First-principles data

B3O4Cl (Fdd2); GGA-PBE; E_f: -2.13 eV per atom
AuCs₃Te (P4/nmm, #129); GGA-PBE; E_f: -0.74 eV per atom